DFT results

At the r2SCAN + SOC level, C18H18Cl2N2 (P21/c) shows a valence spin splitting of 0.00 meV, a valence spin splitting coefficient α of 0.00 eV Å, a conduction spin splitting of 0.00 meV and a conduction spin splitting coefficient α of 0.00 eV Å.

At the r2SCAN+rVV10 level, Ir3Gd11Br15 (P63/m) shows a magnetic moment of 0.00 μB per atom.

At the DFT (r2SCAN) level, Eu5Li2O8 (C2/m) shows a magnetisation of 1.83 T and a spin polarisation at Fermi level of 100 %.

At the r2SCAN+rVV10 level, Pd5SbSe2 (I4/mmm) shows an electrons per atom (filled shells, Pd 4d) of 9.2, a band centre from the Fermi level (filled shells, Pd 4d) of -3.29 eV, an electrons per atom (filled shells, Sb 5s) of 1.6, a band centre from the Fermi level (filled shells, Sb 5s) of -10.20 eV, an electrons per atom (filled shells, Sb 5p) of 3.1 and a band centre from the Fermi level (filled shells, Sb 5p) of -5.11 eV.

According to DFT (r2SCAN), VLaN2 (C2) has a log moment slope with log volume of 1.95 and a hydrostatic bulk modulus of 136 GPa.

According to DFT (r2SCAN), GaInZnSe2S2 (P1) has a bulk modulus of 42 GPa.

At the r2SCAN+rVV10 level, CsLaCdPo3 (Cmcm) shows a mean Bader basin volume (Cs) of 40.2 Å³, a mean Bader basin volume (La) of 24.3 Å³, a mean Bader basin volume (Cd) of 24.8 Å³ and a mean Bader basin volume (Po) of 52.8 Å³.

According to r2SCAN+rVV10, InTlCl4 (I41/amd) has a field gradient Vzz (Tl) of -1.74 ×10²¹ V/m², a field gradient's asymmetry (Tl) of 0.00, a field gradient Vzz (In) of -2.99 ×10²¹ V/m², a field gradient's asymmetry (In) of 0.00, a quadrupole coupling size (In) of 55.8 MHz and a highest NQR line (In) of 9.30 MHz.

At the DFT (r2SCAN) level, Pd8Au2Sn (C2/m) shows a mean interband ε2 from 800 to 2500 nm of 49.

According to r2SCAN+rVV10, PdN2Se (Cmcm) has a mean Bader basin volume (Pd) of 21.6 Å³, a mean Bader basin volume (N) of 18.7 Å³ and a mean Bader basin volume (Se) of 28.0 Å³.

At the DFT (r2SCAN) level, potassium tetrafluorocuprate(II) (I4/mmm) shows a bulk over shear modulus of 2.53, a longitudinal sound speed of 4.59 km/s, a transverse sound speed of 2.34 km/s, a mean sound speed of 2.62 km/s, a Debye temperature of 315 K and a minimum lattice thermal conductivity of 0.84 W/(m K). In experiments on K2CuF4 (tetragonal), the longitudinal speed of sound is 4.42 km/s (298 K, Hill average of single-crystal constants, Brillouin scattering), the transverse speed of sound is 2.475 km/s (298 K, Hill average of single-crystal constants, Brillouin scattering) and the Debye temperature is 328.3 K (298 K, from elastic constants, Hill average of measured single-crystal constants, Brillouin scattering).

At the DFT (r2SCAN) level, AlIr2Mg2 (Immm) shows a width of hyperbolic range of 0.00 eV and a mean interband ε2 from 800 to 2500 nm of 24.

According to r2SCAN+rVV10, ThCaRb2Te4 (P2/m) has a nearest neighbours (Th–Te) of 3.11 Å, a nearest neighbours (Ca–Te) of 3.20 Å and a nearest neighbours (Rb–Te) of 3.59 Å.

According to DFT (r2SCAN), Y3Se4O12F (P63) has an energy above hull of 0.0 meV/atom, a cohesive energy of 5.08 eV/atom and a density of 4.18 g/cm³.

At the r2SCAN shifted to the HSE06 gap level, GaLiCl3 (Pnma) shows a refractive index at long wavelengths of 1.80, an electronic permittivity of 3.25, a refractive index at 589 nm of 1.84, a birefringence at long wavelengths of 0.014, a birefringence at 589 nm of 0.012 and a Abbe number of 31.

At the DFT (r2SCAN) level, Hf5N4 (I4/m) shows a colour CIELAB (L*) of 85, a colour CIELAB (a*) of -6, a colour CIELAB (b*) of 6 and a colour CIELAB (C*) of 8.

According to DFT (r2SCAN), AuRh2CoLa6 (R3) has a reflectance (450 nm) of 52 %, a reflectance (550 nm) of 53 %, a reflectance (633 nm) of 54 % and a reflectance (650 nm) of 54 %.

At the DFT (r2SCAN) level, Ca3Cu4Zn2 (C2/m) shows a shear modulus of 21.7 GPa, a Young's modulus of 58.0 GPa, a Poisson ratio of 0.33, a density of 4.74 g/cm³, a hydrostatic bulk modulus of 56.8 GPa and a universal anisotropy index of 0.98.

According to r2SCAN+rVV10 shifted to the HSE06 gap, CdS2O6F2 (P-3) has an onset of direct absorption at 1 per μm of 7.66 eV, a calculated onset above band gap of 1.11 eV, an onset of direct absorption at 10 per μm of 8.09 eV, a direct absorption at 589 nm of 0.00 per μm and an efficiency of an ideal solar cell 0.5 μm thick by direct absorption of 0.0 %.

At the hybrid DFT (HSE06) level, Sn2Pd3Ni (Ibam) shows a calculated band gap with spin-orbit coupling of 0.00 eV.

According to DFT (r2SCAN), KNa2PO3S (Cm) has a nearest neighbours (P–O) of 1.53 Å, a nearest neighbours (P–S) of 2.10 Å, a nearest neighbours (Na–O) of 2.29 Å and a nearest neighbours (K–O) of 2.74 Å.

At the r2SCAN+rVV10 level, RbLiUSe3 (P21/m) shows a site moments (U) of 1.98 μB.

At the DFT (r2SCAN) level, Sr3Pd6In2 (Im-3m) shows a unscreened plasma energy of free electrons of 3.01 eV, a lowest plasmon of 9.75 eV, a plasmonic quality −ε1/ε2 at 633 nm of 0.46, a sunlight absorbed by an opaque piece of 42 %, a daylight through a 10 nm film of 40 % and a mean interband ε2 from 800 to 2500 nm of 32.

At the DFT (r2SCAN) level, Pd2PtAg5 (Immm) shows a states at the Fermi level per eV per atom of its element (Pd 4d) of 0.45, a states at the Fermi level per eV per atom of its element (Pt 5d) of 0.78 and a states at the Fermi level per eV per atom of its element (Ag 4d) of 0.036.

According to DFT (r2SCAN), Zn3CuIr2 (Cmmm) has a permittivity at 633 nm (ε1) of -1.8 and a permittivity at 633 nm (ε2) of 21.

According to r2SCAN+rVV10, Np2PbBr8 (C2/m) has a hole mass (along b) of 3.0 m_e and a hole mass (at 11° from [101]) of 47 m_e.

At the DFT (r2SCAN) level, ZnNi3Sc4 (P4/mmm) shows an absorption of a small sphere in water (400 to 700 nm) of 19 μm²/μm³ and an absorption of a small sphere in water (700 to 1350 nm) of 12 μm²/μm³.

At the DFT (r2SCAN) level, Mo2YLaSi2C (Cm) shows a unscreened plasma energy of free electrons of 1.90 eV, a least unscreened plasma energy over polarisations of 1.55 eV, a lowest plasmon of 15.93 eV, a sunlight absorbed by an opaque piece of 48 %, a daylight through a 10 nm film of 23 % and a width of hyperbolic range of 0.00 eV.

At the DFT (r2SCAN) level, CrW5Ta6 (Immm) shows a nearest neighbours (Ta–W) of 2.76 Å and a nearest neighbours (Ta–Cr) of 2.79 Å.

According to DFT (r2SCAN), PtPd4MnAs (P4/mmm) has a reflectance (450 nm) of 57 %, a reflectance (550 nm) of 60 %, a reflectance (633 nm) of 62 % and a reflectance (650 nm) of 62 %.

At the DFT (r2SCAN) level, TiFe2Si (P4/mmm) shows an absorption of a small sphere in water (400 to 700 nm) of 6.2 μm²/μm³ and an absorption of a small sphere in water (700 to 1350 nm) of 2.1 μm²/μm³.

According to r2SCAN+rVV10, Y8Si3PTe4 (R-3m) has an interband ε2 (0.5 eV) of 0.57, an interband ε2 (0.75 eV) of 1.7, an interband ε2 (1 eV) of 3.9, an interband ε2 (1.25 eV) of 9.8, an interband ε2 (1.5 eV) of 12 and an interband ε2 (2 eV) of 11.